First-principles data

[r²SCAN] O at the Σ11 (113)[1-10] symmetric tilt grain boundary in fcc Al, interstitial, 7.56 solute atoms per nm²: shortest O-Al distance = 1.86 Å, expansion normal to the boundary, relative to the clean one = 0.38 Å